DFT results

We ran r²SCAN on a (211)-oriented surface of intermetallic Ta₂Be (space group I4/mcm) and found that its work function is 4.53 eV. We ran r²SCAN on LuMn₂Si₂ (lutetium manganese silicide) (space group I4/mmm) and found that its volume is 15.2 Å³ per atom.